Task: estimate the HSE06 on r²SCAN+rVV10 geometries result for polar Pca2₁ ZrO2 with cation-site fractions of 6.25% Y and 6.25% Ta (stress-free, one quasi-random Zr28Y2Ta2O64 cell, uniform polarization reversal with the polar and spacer layers swapping roles) (remark: not checked against measurements; the band's highest image may be no saddle; may be too low, as this method's own top may lie elsewhere; another path to the same state is lower).
Answer: polarization reversal barrier 34.5 meV per formula unit